Computed values

At the PBEsol level, InAl3N3As (Cm) shows a density of 3.962 g/cm³, a mean distance to the nearest neighbour of 1.968 Å and a β of the conventional cell of 115.0 °. According to r²SCAN, PbSn2CdS4 (P2/m) has a density of 5.912 g/cm³, a mean distance to the nearest neighbour of 2.854 Å, a lattice constant a of 7.045 Å, a lattice constant b of 4.086 Å, a lattice constant c of 7.093 Å and a β of the conventional cell of 109.5 °.